When Gd2Co2Si5Ge in Amm2 is calculated with HSE03, the net magnetic moment is 1.39 μB/atom.